Calculated properties

LAK on r2SCAN geometries run on amorphous InGaZnO4 of low density (4.75 g/cm³), Zn atom (bonded to 4 O; 3.69 Å from the defect) at an O vacancy holding two H (charge +2; as one H on metal and a hydroxyl; the missing O was bonded to 1 In and 3 Zn; nearest metals Zn at 1.9 Å, In at 1.9 Å, Zn at 2.0 Å, Zn at 3.1 Å and Zn at 3.2 Å) (remark: such values missed their lab check; a learned potential made the glass) finished: ⁶⁷Zn NMR quadrupolar coupling parameter C_Q = 39.1 MHz